Q: What does r2SCAN, of the electrons alone, at long wavelengths give for Ga2GeS (space group I-42d, #122)?
A: The refractive index is 3.339 and the birefringence is 0.157.

Q: What does r2SCAN, of the electrons alone, at long wavelengths give for SbAsF6 (space group Pm)?
A: The refractive index is 1.567 and the birefringence is 0.063.

Q: What does PBEsol, of the electrons alone give for NaLiMg2F6 (space group R3, #146)?
A: The refractive index is 1.413 and the birefringence is 0.000.

Task: estimate the r2SCAN, of the electrons alone, at long wavelengths result for NaNbSe2 (space group P63/mmc).
Answer: refractive index 3.430 and birefringence 1.368

Q: What does r2SCAN, of the electrons alone, at long wavelengths give for Zr3GeO8 (space group P-43m, #215)?
A: The refractive index is 2.201 and the birefringence is 0.000.

Q: What does r2SCAN, of the electrons alone, at long wavelengths give for NaLuW2O8 (space group I-4)?
A: The refractive index is 1.966 and the birefringence is 0.000.

Task: estimate the r2SCAN, of the electrons alone, at long wavelengths result for Sr2HgO2Cl2 (space group C2/m, #12).
Answer: refractive index 1.824 and birefringence 0.072

Task: estimate the r2SCAN, of the electrons alone, at long wavelengths result for LaOBr (space group P4/nmm, #129).
Answer: refractive index 2.074 and birefringence 0.075
Experiment gives LaOBr (tetragonal, P4/nmm) a refractive index of 2 (Tb- or Tm-doped phosphor).

Task: estimate the r2SCAN, of the electrons alone, at long wavelengths result for Li2SiO3 (space group Cmc21, #36).
Answer: refractive index 1.601 and birefringence 0.023
In the lab, it shows a refractive index of 1.61 (at 589 nm, greatest principal value).

Task: estimate the HSE06, of the electrons alone, at long wavelengths result for LiHgB3O6 (space group P21/c, #14).
Answer: refractive index 1.646 and birefringence 0.216

Task: estimate the r2SCAN, of the electrons alone, at long wavelengths result for K3Sc(BO3)2 (space group P-3m1, #164).
Answer: refractive index 1.667 and birefringence 0.133

Q: What does r2SCAN, of the electrons alone, at long wavelengths give for NaAlF4 (space group Cmcm)?
A: The refractive index is 1.356 and the birefringence is 0.011.

Q: What does r2SCAN, of the electrons alone, at long wavelengths give for Y2Ti3MoO12 (space group P21, #4)?
A: The refractive index is 2.378 and the birefringence is 0.203.

Task: estimate the r2SCAN, of the electrons alone, at long wavelengths result for SrZr4(AsO4)6 (space group R-3, #148).
Answer: refractive index 1.748 and birefringence 0.002

Task: estimate the r2SCAN, of the electrons alone, at long wavelengths result for BaWO2F4 (space group Cm).
Answer: refractive index 1.650 and birefringence 0.105

Task: estimate the r2SCAN, of the electrons alone, at long wavelengths result for Zr3TiO8 (space group P1, #1).
Answer: refractive index 2.269 and birefringence 0.101

Q: What does r2SCAN, of the electrons alone, at long wavelengths give for HfZrO4 (space group P-1)?
A: The refractive index is 2.168 and the birefringence is 0.089.

Q: What does r2SCAN, of the electrons alone, at long wavelengths give for defect chalcopyrite CdAl2S4 (space group I-4, #82)?
A: The refractive index is 2.156 and the birefringence is 0.029.

Q: What does r2SCAN, of the electrons alone, at long wavelengths give for α-Rb2CO3 (space group P63/mmc, #194)?
A: The refractive index is 1.522 and the birefringence is 0.121.

Q: What does r2SCAN, of the electrons alone, at long wavelengths give for Na5Sr4Nb7O24 (space group R3)?
A: The refractive index is 2.113 and the birefringence is 0.100.

Task: estimate the r2SCAN, of the electrons alone, at long wavelengths result for K2TaSbO6 (space group Fm-3m, #225).
Answer: refractive index 2.045 and birefringence 0.000

Q: What does r2SCAN, of the electrons alone give for KLiHfTe3 (space group Pnma, #62)?
A: The refractive index is 2.695 and the birefringence is 0.919.

Task: estimate the r2SCAN, of the electrons alone, at long wavelengths result for Al2BP3O12 (space group C2).
Answer: refractive index 1.504 and birefringence 0.007

Task: estimate the r2SCAN, of the electrons alone, at long wavelengths result for SrRe2O8 (space group P4/nbm, #125).
Answer: refractive index 1.539 and birefringence 0.003